Task: estimate the B2GP-PLYP-D3(BJ)//ωB97X-D3(BJ) result for the gas-phase dissociative ionization e⁻ + GeHF2 → GeHF + F⁺ + 2 e⁻ (remark: not checked against measurements).
Answer: thermochemical onset at 0 K 21.22 eV